Calculated properties

Calculations on the asymmetric 26.5° grain boundary (7 -12 4)/(-13 -6 2) (Σ19) in CsCl-type NiAl with r²SCAN (remark: not checked against measurements) yield a grain boundary energy per unit area of 1.04 J/m^2. With r²SCAN, we obtain for an O atom (neighbours Ga at 1.84 Å (which has 4 O), In at 2.17 Å (6 O), In at 2.22 Å (6 O), In at 2.59 Å (6 O); 3.96 Å from the defect) at an O vacancy holding one H (charge +1; as H on metal; the missing O was bonded to 2 Ga and 1 Zn; nearest metals Zn at 2.2 Å, Ga at 2.2 Å, Ga at 2.4 Å, Zn at 2.8 Å and Ga at 3.2 Å) in amorphous InGaZnO₄ (remark: not checked against measurements; a learned potential made the glass; without the cell's charged background, about 0.2 eV higher per unit of positive charge; with the core hole its sign may differ) a ΔEB(O 1s, initial state) with respect to the pristine-film O average of -0.03 eV and an O 1s binding energy shift without final-state effects, relative to the same atom in the absence of the defect of 0.44 eV. Calculations on a Si atom (bonded to 4 O at 1.57 to 1.69 Å; 2.1 Å from the defect's centre; 0.1 Å into the amorphous SiO2 from the interface) at an O vacancy (charge +2; 2.1 Å into the amorphous SiO2 from the interface) in a stack of orthorhombic-phase (100) Hf₀.₅Zr₀.₅O₂ on top of a-SiO₂ with PBEsol ΔSCF on HSE06 geometries (remark: atoms' shifts narrowly missed their lab check; one small model of the interface; the alloy is an ordered stand-in; includes a wider rearrangement of the stack; the frozen core made Si's shifts 12% too large in test molecules) yield a ΔBE(Si 2p) vs. the interior mean of defect-free amorphous SiO₂ of -0.85 eV, an initial-state contribution to the Si 2p core-level shift relative to the mean line position inside defect-free amorphous SiO₂ of -0.22 eV and a ΔBE(Si 2p), final-state component, w.r.t. avg. BE inside defect-free a-SiO₂ of -0.63 eV. With DD-PBE0 on HSE06 geometries, we obtain for the silicon self-interstitial (Siᵢ) in 4H-SiC (4H polytype, charge -1, spin 1/2, about C1 symmetry, nucleus: Si with 2 C at 1.79 to 1.85 Å and 3 Si at 2.04 to 2.48 Å, part of the defect and with the most spin) (remark: this charge is never the stable one) a Voronoi atomic spin population ρ of 0.374 electrons. With r²SCAN, we obtain for the recoil ejection of Si from the surface of bare Si(111), with adatoms and rest atoms (2×2) (kick along the outward normal to the Si atom, which has 3 Si-Si bonds to the surface and lies 0.70 Å below the highest atom, 1.54 nm² cell at 0 K) a mean length of its Si-Si bonds to the surface (before the kick) of 2.35 Å. Calculations on the reaction O-H* + SiMe(NMe2)3 → O-SiMe(NMe2)2* + HNMe2 (SiMe(NMe2)3 = tris(dimethylamino)(methyl)silane) on SiOCH, modeled as methylated amorphous SiO₂ with 2.8 Si-CH₃ and 1.4 OH per nm² (surface cell area 1.45 nm²) with ωB97M-V//r2SCAN+rVV10 (remark: not checked against measurements; one patch of a glass that a learned potential made; the slab may have a lower form) yield a ΔEr for forming the adsorbed products from the non-interacting reactants of -1.61 eV, a ΔE_rxn (separated reactants → separated products) of -1.20 eV and an energy required to desorb the gaseous product of 0.41 eV. With ωB97M(2) with measured sublimation enthalpies, we obtain for the reaction Rh(hfac)(CO)2(g) + 5/4 O2(g) → Rh(s) + CF3CHO(g) + 3/2 CF2O(g) + 1/2 CO2(g) + 3 CO(g) (hfac: hexafluoroacetylacetonate) (remark: the same calculation in ωB97M-V missed its lab check) a ΔH_298K for the reaction of -3.27 eV. With harmonic transition-state theory on r2SCAN+rVV10//rev-vdW-DF2, we obtain for H loss from cyclo[C(CCH₃)CHCH(O)CHCH]* to the surface, giving cyclo[C(CCH₂)CHCH(O)CHCH]* + H*, on Ru(101̄1) (remark: the same calculation in rev-vdW-DF2 missed its lab check on barriers) a base-10 logarithm of the forward reaction rate constant in s⁻¹ at 200 °C of 10.4, a base-10 logarithm of the forward reaction rate constant in s⁻¹ at 300 °C of 10.8, a base-10 logarithm of the forward reaction rate constant in s⁻¹ at 400 °C of 11.0 and a base-10 logarithm of the per-site reverse rate constant in s⁻¹ at 300 °C and unit coverages of 6.1.